According to r²SCAN, Mn2Rh (Cmcm) has a maximum on-site magnetic moment of 3.78 μB, a saturation magnetization of 0.00 T, an unsigned degree of spin polarisation at E_F of 0.00 % and an energy advantage of parallel spin alignment over the best alternative arrangement of -288 meV per magnetic atom.